Simulation summary

Within transition-state theory on optB88-vdW//r2SCAN+rVV10, the reaction O-H* + MoF6 → O-MoF5* + HF on hydroxylated rutile SnO₂(110) with terminal and bridging OH at 4.7 and 4.7 per nm² respectively (1.29 nm² cell, gas at 10 Pa) (remark: r2SCAN+rVV10 missed its lab check on sticking probabilities; a lower path may exist; a proton moves first, over the path's highest saddle; includes a surface proton's move; other bonds change too; sensitive to the slab's thickness) is found to have an Arrhenius activation energy referenced to the adsorbed state at 250 °C of 0.25 eV and a base-10 logarithm of the unimolecular rate constant from the adsorbed state in s⁻¹ at 250 °C of 11.1.
Within transition-state theory on r2SCAN+rVV10, the reaction Mo(cht)(CO)3 → C10H7MoO3* + H* (by C-H scission, on the surface's metal atoms; Mo(cht)(CO)3 = tricarbonyl(cycloheptatriene)molybdenum) at a full inhibitor layer of trimethoxy(propyl)silane (bound by Si(nPr)(OMe)3 → SiC5H13O2* + CH3O*; 1.7 per nm²) on clean TiN(100) surface (1.78 nm² cell, gas at 10 Pa) (remark: not checked against measurements; an unconfirmed saddle; with estimated vibrations) is found to have an Arrhenius activation energy referenced to the adsorbed state at 250 °C of 1.99 eV, a log10 of the prefactor of the reaction from the adsorbed state in s⁻¹ at 250 °C of 13.1, a base-10 logarithm of the unimolecular rate constant from the adsorbed state in s⁻¹ at 250 °C of -6.1, a log k_b (base 10, backward reaction, s⁻¹) at 250 °C of 9.2 and a log10 of the reactive sticking coefficient at 250 °C of -15.7.
Within transition-state theory on optB88-vdW//r2SCAN+rVV10, the reaction O-H* + Hf(NMe2)4 → O-Hf(NMe2)3* + HNMe2 (Hf(NMe2)4 = tetrakis(dimethylamido)hafnium) at a full inhibitor layer of bis(dimethylamino)dimethylsilane (bound by SiMe2(NMe2)2 + H* → SiC4H12N* + C2H7N; 2.0 per nm²), less one molecule per cell, on amorphous MoO3 with 4.1 OH per nm² (a model of molybdenum's native oxide) (1.46 nm² cell, gas at 10 Pa) (remark: not checked against measurements; from a constrained structure, not a true saddle; its electronic state is in doubt; one patch of a glass that a learned potential made; with estimated vibrations) is found to have an Arrhenius activation energy referenced to the adsorbed state at 250 °C of 0.33 eV, a base-10 logarithm of the unimolecular rate constant from the adsorbed state in s⁻¹ at 250 °C of 10.4, a log k_b (base 10, backward reaction, s⁻¹) at 250 °C of 1.3 and a log10 of the reactive sticking coefficient at 250 °C of 0.0.
The reaction [C4H9S]* + HfCpCl3 → Cl* + [C4H9S]Hf(C5H5)Cl2 (HfCpCl3 = trichloro(cyclopentadienyl)hafnium) at a full inhibitor layer of butanethiol (bound by BuSH → C4H9S* + ½ H2; 6.1 per nm²) on clean tungsten (110) surface (1.48 nm² cell, gas at 10 Pa) was studied in transition-state theory on optB88-vdW//r2SCAN+rVV10 (remark: not checked against measurements; an inhibitor lifts off the surface, over an unknown barrier; from a constrained structure, not a true saddle; includes a rearrangement of the surface; the top may be a constrained point on the way into the layer; with estimated vibrations), where its Arrhenius activation energy referenced to the adsorbed state at 250 °C equals 2.64 eV, its base-10 logarithm of the unimolecular rate constant from the adsorbed state in s⁻¹ at 250 °C equals -13.2 and its log10 of the reactive sticking coefficient at 250 °C equals -27.8.
The reaction O-[C6H12BO2]* + MoO2Cl2 → O-MoO2Cl* + [C6H12BO2]Cl at a full inhibitor layer of pinacolborane (bound by HBpin + H* → BC6H12O2* + H2; 2.7 per nm²) on a-Al₂O₃ with an OH site density of 7.2 sites/nm² (1.11 nm² cell, gas at 10 Pa) was studied in transition-state theory on ωB97M-V//r2SCAN+rVV10 (remark: not checked against measurements; an unconfirmed saddle; one patch of a glass that a learned potential made; the slab has a lower form; with estimated vibrations), where its Arrhenius activation energy referenced to the adsorbed state at 400 °C equals 0.79 eV, its base-10 logarithm of the unimolecular rate constant from the adsorbed state in s⁻¹ at 400 °C equals 5.7, its log k_b (base 10, backward reaction, s⁻¹) at 400 °C equals 10.9 and its log10 of the reactive sticking coefficient at 400 °C equals -6.8.
The reaction Ru(tmm)(CO)3 → Ru(tmm)(CO)2* + CO* (Ru(tmm)(CO)3 = tricarbonyl(trimethylenemethane)ruthenium) at a full inhibitor layer of butyl(dimethylamino)dimethylsilane (bound by SiMe2(nBu)(NMe2) → SiC8H20N* + ½ H2; 1.3 per nm²), less one molecule per cell, on clean copper (111) surface (1.48 nm² cell, gas at 10 Pa) was studied in transition-state theory on optB88-vdW//r2SCAN+rVV10 (remark: not checked against measurements; with estimated vibrations), where its Arrhenius activation energy referenced to the adsorbed state at 250 °C equals 0.55 eV, its base-10 logarithm of the unimolecular rate constant from the adsorbed state in s⁻¹ at 250 °C equals 7.8, its log k_b (base 10, backward reaction, s⁻¹) at 250 °C equals 1.9 and its log10 of the site-normalized forward reaction rate in s⁻¹ at 250 °C, treating the reaction as irreversible equals 0.2.
The reaction C6H15Si* + H2 → C6H16Si + H* at a full inhibitor layer of butyl(dimethylamino)dimethylsilane (bound by SiMe2(nBu)(NMe2) + H* → SiC6H15* + C2H7N; 2.1 per nm²) on a-SiO₂ with an OH site density of 4.1 sites/nm² (1.45 nm² cell, gas at 10 Pa) was studied in transition-state theory on r2SCAN+rVV10 (remark: this method missed its lab check on layers' densities and losses; one patch of a glass that a learned potential made; the slab has a lower form), where its Arrhenius activation energy referenced to the adsorbed state at 250 °C equals 2.52 eV, its log10 of the prefactor of the reaction from the adsorbed state in s⁻¹ at 250 °C equals 11.3, its base-10 logarithm of the unimolecular rate constant from the adsorbed state in s⁻¹ at 250 °C equals -13.0, its log k_b (base 10, backward reaction, s⁻¹) at 250 °C equals 0.4 and its log10 of the reactive sticking coefficient at 250 °C equals -27.7.
Within transition-state theory on optB88-vdW//r2SCAN+rVV10, the reaction MoOCl3* + H2 → MoHOCl2* + HCl on amorphous Ta₂O₅ with an OH density of 4.7 per nm², holding the product of O-H* + MoOCl₄ → O-MoOCl₃* + HCl (1.27 nm² cell, gas at 10 Pa) (remark: not checked against measurements; a lower path may exist; one patch of a glass that a learned potential made; the precursor's own reaction is doubtful; the slab has a lower form) is found to have an Arrhenius activation energy referenced to the adsorbed state at 250 °C of 1.07 eV, a base-10 logarithm of the unimolecular rate constant from the adsorbed state in s⁻¹ at 250 °C of 0.1, a log k_b (base 10, backward reaction, s⁻¹) at 250 °C of 8.6 and a log10 of the reactive sticking coefficient at 250 °C of -12.8.
The reaction InCp → In* + C5H5* (InCp = (cyclopentadienyl)indium) at a full inhibitor layer of aniline (bound by aniline → C6H6N* + ½ H2; 2.6 per nm²), less one molecule per cell, on bare Mo(110) (1.54 nm² cell, gas at 10 Pa) was studied in transition-state theory on r2SCAN+rVV10 (remark: not checked against measurements; with estimated vibrations), where its Arrhenius activation energy referenced to the adsorbed state at 250 °C equals 0.36 eV, its log10 of the prefactor of the reaction from the adsorbed state in s⁻¹ at 250 °C equals 13.1, its base-10 logarithm of the unimolecular rate constant from the adsorbed state in s⁻¹ at 250 °C equals 9.6, its log k_b (base 10, backward reaction, s⁻¹) at 250 °C equals 7.6 and its log10 of the site-normalized forward reaction rate in s⁻¹ at 250 °C, treating the reaction as irreversible equals 4.2.
Within transition-state theory on r2SCAN+rVV10, the reaction EtOH → OEt* + H* (by O-H scission, on the surface's metal atoms; EtOH = ethanol) on uncovered cubic TaN(100) in a distorted form (1.54 nm² cell, gas at 10 Pa) (remark: this method missed its lab check on sticking probabilities; a structure isn't fully relaxed; the ideal slab's distortion is peculiar to this cell) is found to have an Arrhenius activation energy referenced to the adsorbed state at 250 °C of 0.64 eV, a log10 of the prefactor of the reaction from the adsorbed state in s⁻¹ at 250 °C of 13.0, a base-10 logarithm of the unimolecular rate constant from the adsorbed state in s⁻¹ at 250 °C of 6.8, a log k_b (base 10, backward reaction, s⁻¹) at 250 °C of -6.5 and a log10 of the reactive sticking coefficient at 250 °C of 0.0.
Within transition-state theory on rev-vdW-DF2//r2SCAN+rVV10, the reaction Ru(C6H6)* + H2 → Ru(H2)* + C6H6 (with the co-reactant's H-H bond parted) on hydroxylated monoclinic ZrO2(-111), with 4.5 bridging OH per nm², carrying the product of Ru(C6H6)(chd) → Ru(C6H6)* + chd (1.33 nm² cell, gas at 10 Pa) (remark: not checked against measurements; a lower path may exist) is found to have an Arrhenius activation energy referenced to the adsorbed state at 250 °C of 0.71 eV, a base-10 logarithm of the unimolecular rate constant from the adsorbed state in s⁻¹ at 250 °C of 5.1 and a log10 of the reactive sticking coefficient at 250 °C of -13.1.
The reaction O-H* + LaCp3 → O-La(C5H5)2* + CpH (LaCp3 = tris(cyclopentadienyl)lanthanum) at a full inhibitor layer of (dimethylamino)trimethylsilane (bound by SiMe3(NMe2) + H* → SiC3H9* + C2H7N; 2.5 per nm²) on a-HfO₂ with an OH site density of 6.7 sites/nm² (1.19 nm² cell, gas at 10 Pa) was studied in transition-state theory on HSE06-D3(BJ)//r2SCAN+rVV10 (remark: not checked against measurements; one patch of a glass that a learned potential made; with estimated vibrations), where its Arrhenius activation energy referenced to the adsorbed state at 250 °C equals 2.13 eV, its base-10 logarithm of the unimolecular rate constant from the adsorbed state in s⁻¹ at 250 °C equals -9.0, its log k_b (base 10, backward reaction, s⁻¹) at 250 °C equals 8.9 and its log10 of the reactive sticking coefficient at 250 °C equals -15.7.
Within transition-state theory on rev-vdW-DF2//r2SCAN+rVV10, the reaction Hf(NMe2)4 → C8H23HfN4* + H* (by C-H scission; Hf(NMe2)4 = tetrakis(dimethylamido)hafnium) at a full inhibitor layer of 1-octanethiol (bound by OctSH → C8H17S* + ½ H2; 5.7 per nm²) on clean ruthenium (0001) surface (1.57 nm² cell, gas at 10 Pa) (remark: not checked against measurements; a structure isn't fully relaxed; from a constrained structure, not a true saddle; the inhibitors move aside, over an unknown barrier; with estimated vibrations) is found to have an Arrhenius activation energy referenced to the adsorbed state at 250 °C of 6.18 eV, a base-10 logarithm of the unimolecular rate constant from the adsorbed state in s⁻¹ at 250 °C of -50.9 and a log10 of the reactive sticking coefficient at 250 °C of -66.9.
Within transition-state theory on r2SCAN+rVV10, the reaction O-H* + HfCl4 → O-HfCl3* + HCl on GaN(0001) fully covered by OH and H₂O in a 3:1 ratio, one per top Ga site (1.05 nm² cell, gas at 10 Pa) (remark: this method missed its lab check on sticking probabilities; a lower path may exist; includes a surface proton's move; other bonds change too; the polar slab has an unscreened field; the slab has a lower form) is found to have an Arrhenius activation energy referenced to the adsorbed state at 250 °C of 0.26 eV, a log10 of the prefactor of the reaction from the adsorbed state in s⁻¹ at 250 °C of 12.4 and a base-10 logarithm of the unimolecular rate constant from the adsorbed state in s⁻¹ at 250 °C of 9.9.
Within transition-state theory on r2SCAN+rVV10, the reaction [C4H10O3P]H* + Ru(EtCp)2 → [C4H10O3P]Ru(EtCp)* + EtCpH (Ru(EtCp)2 = bis(ethylcyclopentadienyl)ruthenium) at a full inhibitor layer of butylphosphonic acid (bound by BuPO3H2 + OH* → PC4H10O3* + H2O; 3.8 per nm²) on amorphous-like RuO₂ layer on Ru(0001) with 3.8 surface OH per nm² (modelling Ru's native oxide) (1.57 nm² cell, gas at 10 Pa) (remark: not checked against measurements; a spectator ligand has slipped on or left its metal; from a constrained structure, not a true saddle; one patch of a glass that a learned potential made; with estimated vibrations) is found to have an Arrhenius activation energy referenced to the adsorbed state at 250 °C of 2.71 eV, a log10 of the prefactor of the reaction from the adsorbed state in s⁻¹ at 250 °C of 13.5, a base-10 logarithm of the unimolecular rate constant from the adsorbed state in s⁻¹ at 250 °C of -12.5, a log k_b (base 10, backward reaction, s⁻¹) at 250 °C of 10.1 and a log10 of the reactive sticking coefficient at 250 °C of -23.0.
The reaction [C4H9S]* + Ru(tmm)(CO)3 → [C4H9S]Ru(tmm)(CO)2* + CO (Ru(tmm)(CO)3 = tricarbonyl(trimethylenemethane)ruthenium) at a full inhibitor layer of butanethiol (bound by BuSH → C4H9S* + H*; 2.5 per nm²), less one molecule per cell, on clean TiC(100) surface (1.21 nm² cell, gas at 10 Pa) was studied in transition-state theory on r2SCAN+rVV10 (remark: not checked against measurements; with estimated vibrations), where its Arrhenius activation energy referenced to the adsorbed state at 250 °C equals 1.83 eV, its log10 of the prefactor of the reaction from the adsorbed state in s⁻¹ at 250 °C equals 13.1, its base-10 logarithm of the unimolecular rate constant from the adsorbed state in s⁻¹ at 250 °C equals -4.6, its log k_b (base 10, backward reaction, s⁻¹) at 250 °C equals 9.3, its Arrhenius desorption energy E_des of the gaseous product, T = 250 °C equals 0.81 eV and its log10 of the attempt frequency for desorption of the volatile product in s⁻¹ at 250 °C equals 16.3.
The reaction Ru(tmm)(CO)3 → Ru(tmm)(CO)2* + CO* (Ru(tmm)(CO)3 = tricarbonyl(trimethylenemethane)ruthenium) at a full inhibitor layer of butylphosphonic acid (bound by BuPO3H2 → PC4H10O3* + ½ H2; 5.4 per nm²) on clean cobalt (0001) surface (1.47 nm² cell, gas at 10 Pa) was studied in transition-state theory on r2SCAN+rVV10 (remark: not checked against measurements; a surface atom is drawn up, over an unknown barrier; from a constrained structure, not a true saddle; with estimated vibrations), where its Arrhenius activation energy referenced to the adsorbed state at 250 °C equals 3.97 eV, its log10 of the prefactor of the reaction from the adsorbed state in s⁻¹ at 250 °C equals 12.5, its base-10 logarithm of the unimolecular rate constant from the adsorbed state in s⁻¹ at 250 °C equals -25.8 and its log10 of the reactive sticking coefficient at 250 °C equals -41.2.
The reaction C8H18O3P* + H2O → OctPO3H2 + OH* at a full inhibitor layer of octylphosphonic acid (bound by OctPO3H2 + NH2* → PC8H18O3* + NH3; 4.3 per nm²) on amorphous Si3N4 with 4.3 NH2 and 4.3 NH per nm² (1.16 nm² cell, gas at 10 Pa) was studied in transition-state theory on HSE06-D3(BJ)//r2SCAN+rVV10 (remark: r2SCAN+rVV10 missed its lab check on layers' densities and losses; its edge-sharing tetrahedra may be unusually reactive; one patch of a glass that a learned potential made; the slab has a lower form), where its Arrhenius activation energy referenced to the adsorbed state at 250 °C equals 1.15 eV, its base-10 logarithm of the unimolecular rate constant from the adsorbed state in s⁻¹ at 250 °C equals 2.2, its log k_b (base 10, backward reaction, s⁻¹) at 250 °C equals 3.8, its Arrhenius desorption energy E_des of the gaseous product, T = 250 °C equals 1.88 eV, its common logarithm of k_des in s⁻¹ for the volatile product at 250 °C equals 3.8 and its log10 of the reactive sticking coefficient at 250 °C equals -14.4.
Within transition-state theory on HSE06-D3(BJ)//r2SCAN+rVV10, the reaction Cl* + Si3H8 → H* + SiH(SiH3)2Cl on (2×1)-reconstructed Si₀.₅Ge₀.₅(100) with each dimer atom capped by one Cl (1.22 nm² cell, gas at 10 Pa) (remark: r2SCAN+rVV10 missed its lab check on sticking probabilities; one random arrangement of the alloy) is found to have an Arrhenius activation energy referenced to the adsorbed state at 250 °C of 1.37 eV, a base-10 logarithm of the unimolecular rate constant from the adsorbed state in s⁻¹ at 250 °C of -2.4, a log k_b (base 10, backward reaction, s⁻¹) at 250 °C of -4.0 and a log10 of the reactive sticking coefficient at 250 °C of -15.5.
Within transition-state theory on HSE06-D3(BJ)//r2SCAN+rVV10, the reaction Mo(CO)2(NO)* + H2 → MoH(CO)2(NO)* + H* (with that H on an atom that held the fragment) on amorphous TiO2 with 4.1 OH per nm², carrying the product of O-H* + Mo(MeCp)(CO)2(NO) → O-Mo(CO)2(NO)* + MeCpH (1.46 nm² cell, gas at 10 Pa) (remark: not checked against measurements; one patch of a glass that a learned potential made; with estimated vibrations) is found to have an Arrhenius activation energy referenced to the adsorbed state at 250 °C of 0.95 eV, a base-10 logarithm of the unimolecular rate constant from the adsorbed state in s⁻¹ at 250 °C of 5.0, a log k_b (base 10, backward reaction, s⁻¹) at 250 °C of 4.5 and a log10 of the site-normalized forward reaction rate in s⁻¹ at 250 °C, treating the reaction as irreversible of -3.6.
Within transition-state theory on optB88-vdW//r2SCAN+rVV10, the reaction O-H* + Hf(OtBu)4 → O-Hf(OtBu)3* + tBuOH (Hf(OtBu)4 = tetrakis(tert-butoxo)hafnium) on 4H-SiC(0001) slab with every top-layer silicon atom terminated by one OH group (1.80 nm² cell, gas at 10 Pa) (remark: r2SCAN+rVV10 missed its lab check on sticking probabilities; on the hexagonally stacked one of this polytype's two terraces) is found to have an Arrhenius activation energy referenced to the adsorbed state at 250 °C of 0.39 eV, a base-10 logarithm of the unimolecular rate constant from the adsorbed state in s⁻¹ at 250 °C of 4.6, a log k_b (base 10, backward reaction, s⁻¹) at 250 °C of 4.2 and a log10 of the reactive sticking coefficient at 250 °C of -5.2.
Within transition-state theory on optB88-vdW//r2SCAN+rVV10, the reaction Hf(NMe2)4 → C8H23HfN4* + H* (by C-H scission; Hf(NMe2)4 = tetrakis(dimethylamido)hafnium) on bare Ir(111) (1.02 nm² cell, gas at 10 Pa) (remark: r2SCAN+rVV10 missed its lab check on sticking probabilities; crowded by its periodic images) is found to have an Arrhenius activation energy referenced to the adsorbed state at 250 °C of 0.91 eV, a base-10 logarithm of the unimolecular rate constant from the adsorbed state in s⁻¹ at 250 °C of 3.9, a log k_b (base 10, backward reaction, s⁻¹) at 250 °C of 3.1 and a log10 of the reactive sticking coefficient at 250 °C of 0.0.
Within transition-state theory on r2SCAN+rVV10, the reaction Si-H* + Mo(NtBu)2(NMe2)2 → Si-Mo(NtBu)2(NMe2)* + HNMe2 (Mo(NtBu)2(NMe2)2 = bis(tert-butylimido)bis(dimethylamido)molybdenum) on Si(100)-(2×1), with one H on each dimer atom (2.36 nm² cell, gas at 10 Pa) (remark: this method missed its lab check on sticking probabilities; a higher saddle may lie on the way) is found to have an Arrhenius activation energy referenced to the adsorbed state at 250 °C of 0.54 eV, a log10 of the prefactor of the reaction from the adsorbed state in s⁻¹ at 250 °C of 13.3, a base-10 logarithm of the unimolecular rate constant from the adsorbed state in s⁻¹ at 250 °C of 8.1 and a log10 of the reactive sticking coefficient at 250 °C of -5.9.